Simulation summary

We ran BEEF-vdW on hexagonal LiCu2Sn (P63/mmc, no. 194) (compare: mixture) and found that its formation energy calculated with the BEEF-vdW functional is -0.172 eV atom⁻¹, its formation energy uncertainty from the BEEF-vdW ensemble is 0.053 eV atom⁻¹, its ensemble uncertainty of the reaction energy for formation from the competing phases is 20 meV/atom and its fraction of ensemble samples in which its formation from the competing phases is energetically favourable is 47 %. We ran BEEF-vdW on cubic ScRh2Al (Fm-3m, no. 225) (compare: mixture) and found that its formation energy calculated with the BEEF-vdW functional is -1.097 eV atom⁻¹, its formation energy uncertainty from the BEEF-vdW ensemble is 0.084 eV atom⁻¹, its ensemble uncertainty of the reaction energy for formation from the competing phases is 7 meV/atom and its fraction of ensemble samples in which its formation from the competing phases is energetically favourable is 100 %. We ran BEEF-vdW on Ta2TcN2 (I4/mmm) (compare: mixture) and found that its formation energy calculated with the BEEF-vdW functional is -0.865 eV atom⁻¹, its formation energy uncertainty from the BEEF-vdW ensemble is 0.157 eV atom⁻¹, its ensemble uncertainty of the reaction energy for formation from the competing phases is 23 meV/atom and its fraction of ensemble samples in which its formation from the competing phases is energetically favourable is 47 %. We ran BEEF-vdW on NaB2AsO6 (R-3) (compare: mixture) and found that its formation energy calculated with the BEEF-vdW functional is -1.888 eV atom⁻¹, its formation energy uncertainty from the BEEF-vdW ensemble is 0.194 eV atom⁻¹, its ensemble uncertainty of the reaction energy for formation from the competing phases is 38 meV/atom and its fraction of ensemble samples in which its formation from the competing phases is energetically favourable is 8 %. When tetragonal calcium silicon nitride (I-42d, no. 122) (compare: elements) is calculated with BEEF-vdW, the formation energy calculated with the BEEF-vdW functional is -1.203 eV atom⁻¹ and the formation energy uncertainty from the BEEF-vdW ensemble is 0.210 eV atom⁻¹. We ran BEEF-vdW on rhombohedral Ta2Be2C3 (R-3m, no. 166) (compare: mixture) and found that its formation energy calculated with the BEEF-vdW functional is -0.399 eV atom⁻¹, its formation energy uncertainty from the BEEF-vdW ensemble is 0.174 eV atom⁻¹, its ensemble uncertainty of the reaction energy for formation from the competing phases is 14 meV/atom and its fraction of ensemble samples in which its formation from the competing phases is energetically favourable is 9 %. We ran BEEF-vdW on monoclinic PdTiF8 (C2, no. 5) (compare: elements) and found that its formation energy calculated with the BEEF-vdW functional is -2.339 eV atom⁻¹ and its formation energy uncertainty from the BEEF-vdW ensemble is 0.200 eV atom⁻¹. We ran BEEF-vdW on tetragonal RbKCl (P4/nmm, no. 129) (compare: mixture) and found that its formation energy calculated with the BEEF-vdW functional is -1.368 eV atom⁻¹, its formation energy uncertainty from the BEEF-vdW ensemble is 0.115 eV atom⁻¹, its ensemble uncertainty of the reaction energy for formation from the competing phases is 9 meV/atom and its fraction of ensemble samples in which its formation from the competing phases is energetically favourable is 0.0 %. When monoclinic LaBi2 (C2/m, no. 12) (compare: mixture) is calculated with BEEF-vdW, the formation energy calculated with the BEEF-vdW functional is -0.703 eV atom⁻¹, the formation energy uncertainty from the BEEF-vdW ensemble is 0.164 eV atom⁻¹, the ensemble uncertainty of the reaction energy for formation from the competing phases is 69 meV/atom and the fraction of ensemble samples in which its formation from the competing phases is energetically favourable is 64 %. We ran BEEF-vdW on trigonal Na2PdC2 (P-3m1, no. 164) (compare: mixture) and found that its formation energy calculated with the BEEF-vdW functional is -0.025 eV atom⁻¹, its formation energy uncertainty from the BEEF-vdW ensemble is 0.132 eV atom⁻¹, its ensemble uncertainty of the reaction energy for formation from the competing phases is 95 meV/atom and its fraction of ensemble samples in which its formation from the competing phases is energetically favourable is 35 %. We ran BEEF-vdW on W2MoN2 (R-3m) (compare: mixture) and found that its formation energy calculated with the BEEF-vdW functional is -0.222 eV atom⁻¹, its formation energy uncertainty from the BEEF-vdW ensemble is 0.149 eV atom⁻¹, its ensemble uncertainty of the reaction energy for formation from the competing phases is 31 meV/atom and its fraction of ensemble samples in which its formation from the competing phases is energetically favourable is 13 %. When Mg2RhH6 (Fm-3m) (compare: mixture) is calculated with BEEF-vdW, the formation energy calculated with the BEEF-vdW functional is -0.107 eV atom⁻¹, the formation energy uncertainty from the BEEF-vdW ensemble is 0.085 eV atom⁻¹, the ensemble uncertainty of the reaction energy for formation from the competing phases is 10 meV/atom and the fraction of ensemble samples in which its formation from the competing phases is energetically favourable is 0.0 %. When Be3B11C2 (Cm) (compare: elements) is calculated with BEEF-vdW, the formation energy calculated with the BEEF-vdW functional is -0.083 eV atom⁻¹ and the formation energy uncertainty from the BEEF-vdW ensemble is 0.047 eV atom⁻¹. When monoclinic NdH(BH4)2 (Cm, no. 8) (compare: mixture) is calculated with BEEF-vdW, the formation energy calculated with the BEEF-vdW functional is -0.250 eV atom⁻¹, the formation energy uncertainty from the BEEF-vdW ensemble is 0.104 eV atom⁻¹, the ensemble uncertainty of the reaction energy for formation from the competing phases is 8 meV/atom and the fraction of ensemble samples in which its formation from the competing phases is energetically favourable is 0.0 %. When hexagonal LiCaBi (P-62m, no. 189) (compare: structure) is calculated with BEEF-vdW, the formation energy calculated with the BEEF-vdW functional is -0.780 eV atom⁻¹, the formation energy uncertainty from the BEEF-vdW ensemble is 0.178 eV atom⁻¹, the standard deviation σ of ΔE vs. the lower-energy crystal structure in the trial report is 10 meV/atom and the ensemble fraction with E < E(lower structure reported in the trial) is 32 %. Experimentally, TiN (Fm-3m) has a formation enthalpy of -80.5 kcal/mol (face-centred cubic). We ran BEEF-vdW on rock-salt TiN (Fm-3m) (compare: elements) and found that its formation energy calculated with the BEEF-vdW functional is -1.641 eV atom⁻¹ and its formation energy uncertainty from the BEEF-vdW ensemble is 0.229 eV atom⁻¹. When MgRu2Sb (Fm-3m) (compare: mixture) is calculated with BEEF-vdW, the formation energy calculated with the BEEF-vdW functional is -0.186 eV atom⁻¹, the formation energy uncertainty from the BEEF-vdW ensemble is 0.105 eV atom⁻¹, the ensemble uncertainty of the reaction energy for formation from the competing phases is 72 meV/atom and the fraction of ensemble samples in which its formation from the competing phases is energetically favourable is 38 %. We ran BEEF-vdW on tetragonal CsIF (I4/mmm, no. 139) (compare: mixture) (remark: relaxed again to a volume 15% larger than its try's) and found that its formation energy calculated with the BEEF-vdW functional is -1.881 eV atom⁻¹, its formation energy uncertainty from the BEEF-vdW ensemble is 0.138 eV atom⁻¹, its ensemble uncertainty of the reaction energy for formation from the competing phases is 17 meV/atom and its fraction of ensemble samples in which its formation from the competing phases is energetically favourable is 56 %. In experiments on LaAlO3 (R-3c), the formation enthalpy is -1801.6 kJ/mol, or -3.7345 eV/atom (perovskite, 298 K). We ran BEEF-vdW on rhombohedral perovskite lanthanum aluminum oxide (compare: elements) and found that its formation energy calculated with the BEEF-vdW functional is -3.330 eV atom⁻¹ and its formation energy uncertainty from the BEEF-vdW ensemble is 0.341 eV atom⁻¹. We ran BEEF-vdW on KBe2H5 (P6mm) (compare: mixture) and found that its formation energy calculated with the BEEF-vdW functional is -0.169 eV atom⁻¹, its formation energy uncertainty from the BEEF-vdW ensemble is 0.151 eV atom⁻¹, its ensemble uncertainty of the reaction energy for formation from the competing phases is 5 meV/atom and its fraction of ensemble samples in which its formation from the competing phases is energetically favourable is 70 %. As measured, MgS (niningerite, Fm-3m) has a formation enthalpy of -348 kJ/mol (298.15 K). We ran BEEF-vdW on MgS (F-43m) (compare: structure) and found that its formation energy calculated with the BEEF-vdW functional is -1.494 eV atom⁻¹, its formation energy uncertainty from the BEEF-vdW ensemble is 0.220 eV atom⁻¹, its standard deviation σ of ΔE vs. the lower-energy crystal structure in the trial report is 53 meV/atom and its ensemble fraction with E < E(lower structure reported in the trial) is 56 %.